{"compound": "ZrCu3Ge2", "space_group": "C2/m", "method": "DFT-r2SCAN", "plasma frequency [eV]": 3.75, "rms Fermi velocity [×10⁵ m/s]": 5.80, "resistivity times mean free path [×10⁻¹⁶ Ω m²]": 21.1, "lowest plasma frequency [eV]": 3.36, "highest plasma frequency [eV]": 4.16, "resistivity times mean free path along best axis [×10⁻¹⁶ Ω m²]": 17.7}
{"compound": "MgAg6Zn12", "space_group": "R-3m", "method": "DFT-r2SCAN", "plasma frequency [eV]": 6.02, "rms Fermi velocity [×10⁵ m/s]": 10.1, "resistivity times mean free path [×10⁻¹⁶ Ω m²]": 14.4, "lowest plasma frequency [eV]": 5.24, "highest plasma frequency [eV]": 6.38, "resistivity times mean free path along best axis [×10⁻¹⁶ Ω m²]": 13.3}
{"compound": "Sc3MgC", "space_group": "Pmmm", "method": "DFT-r2SCAN", "plasma frequency [eV]": 2.39, "rms Fermi velocity [×10⁵ m/s]": 3.14, "resistivity times mean free path [×10⁻¹⁶ Ω m²]": 29.8, "lowest plasma frequency [eV]": 1.05, "highest plasma frequency [eV]": 3.08, "resistivity times mean free path along best axis [×10⁻¹⁶ Ω m²]": 18.1}
{"compound": "Ca2CoRu3Ge4", "space_group": "P-4m2", "method": "DFT-r2SCAN", "plasma frequency [eV]": 2.82, "rms Fermi velocity [×10⁵ m/s]": 3.06, "resistivity times mean free path [×10⁻¹⁶ Ω m²]": 20.5, "lowest plasma frequency [eV]": 2.62, "highest plasma frequency [eV]": 2.92, "resistivity times mean free path along best axis [×10⁻¹⁶ Ω m²]": 18.2}